Rb<sub>2</sub>Sr<sub>2</sub>Cl<sub>3</sub>I<sub>3</sub> in Pmmm by PET-OMat-S (machine-learned potential) (remark: without LO-TO splitting) -> highest-frequency Γ mode without LO–TO splitting 240 cm⁻¹